DFT results

## RuHfSr2O6 (P4/mcc)
DFT-PBEsol results
remark: doubtful: it includes the strain energy of another functional's geometry
formation enthalpy: -2.66 eV/atom

## K2NiF4 (I4/mmm)
DFT-PBEsol results
remark: not the ground state
formation enthalpy: -2.34 eV/atom

## VPbGe2O7 (Ama2)
PBE+U results
formation enthalpy: -2.07 eV/atom

## SbTaC2 (P6_3mc)
LAK results
remark: doubtful: it includes the strain energy of another functional's geometry
formation enthalpy: 0.54 eV/atom

## TiWRu2 (P4/mmm)
DFT-PBEsol results
formation enthalpy: -0.27 eV/atom

## Ag4PdNiSn2 (Pm)
PBE+rVV10L results
remark: doubtful: it includes the strain energy of another functional's geometry
formation enthalpy: -0.08 eV/atom

## Nb3Ti2C2N3 (Amm2)
SevenNet-0 (machine-learned potential) results
formation enthalpy: -0.82 eV/atom

## MgS (P6_3mc)
DFT-PBE results
formation enthalpy: -1.42 eV/atom
lab value: MgS (Fm-3m): formation enthalpy -346 kJ/mol (298.15 K)

## AlBP2 (R3m)
DFT-PBEsol results
formation enthalpy: -0.20 eV/atom

## ordered Hg0.5Zn0.5Se (P3m1)
r2SCAN+D3(BJ) results
remark: doubtful: it includes the strain energy of another functional's geometry
formation enthalpy: -0.50 eV/atom

## β-NaHSO4
DFT (r2SCAN) results
formation enthalpy: -1.66 eV/atom
lab value: NaHSO4 (P-1): formation enthalpy -1132.2 kJ/mol

## SnCdSbCl (Amm2)
DFT (LDA) results
remark: doubtful: it includes the strain energy of another functional's geometry
formation enthalpy: -0.30 eV/atom

## VCrCuO4 (Imma)
PBE+U results
formation enthalpy: -1.85 eV/atom

## ReSSe (P-6m2)
DFT (LDA) results
remark: doubtful: it includes the strain energy of another functional's geometry
formation enthalpy: -0.29 eV/atom

## WTiK2O6 (P4/mmm)
DFT-PBEsol results
formation enthalpy: -2.46 eV/atom

## PdFeGeSi (P2_1)
PET-OMat-S (machine-learned potential) results
formation enthalpy: -0.28 eV/atom

## ScGe2SbSe5 (P3m1)
PET-OMAD-S (machine-learned potential) results
remark: doubtful: it includes the strain energy of another functional's geometry
formation enthalpy: -0.63 eV/atom

## TiWSi2 (Pmm2)
DFT-PBEsol results
formation enthalpy: -0.37 eV/atom

## CoPtSi2 (P21)
MACE-MPA-0 (machine-learned potential) results
formation enthalpy: -0.47 eV/atom

## Hf2Rb2O5 (P4/mmm)
DFT-PBE results
formation enthalpy: -2.77 eV/atom

## PtSn3Se8 (P-3m1)
rev-vdW-DF2 results
formation enthalpy: -0.35 eV/atom

## Ag2GaVTe4 (I-4)
BLYP results
remark: doubtful: it includes the strain energy of another functional's geometry
formation enthalpy: -0.10 eV/atom

## NbLuS4 (I-4m2)
MACE-MPA-0 (machine-learned potential) results
formation enthalpy: -1.18 eV/atom

## SnCdSeTe (Pmm2)
PET-OMat-S (machine-learned potential) results
formation enthalpy: -0.36 eV/atom

## MgSr2BaGe2O8 (P-3m1)
DFT-PBE results
formation enthalpy: -2.45 eV/atom

## Ga7N4P3 (R3m)
DFT-PBEsol results
formation enthalpy: -0.28 eV/atom

## ordered Si0.5Ge0.5 (I-4m2)
DFT-PBEsol results
formation enthalpy: 0.23 eV/atom

## ordered Zr0.5Hf0.5Se2 (P4/mmm)
PET-OMat-S (machine-learned potential) results
formation enthalpy: -0.98 eV/atom

## NiNa2O2 (I4/mmm)
LAK results
remark: not the ground state; doubtful: it includes the strain energy of another functional's geometry
formation enthalpy: -1.47 eV/atom

## MoSeO4 (Cmmm)
DFT-PBEsol results
remark: not the ground state
formation enthalpy: -1.16 eV/atom

## Si5C3 (P-43m)
DFT (LDA) results
formation enthalpy: 0.18 eV/atom

## Al6Co6Er (Immm)
DFT-PBE results
formation enthalpy: -0.44 eV/atom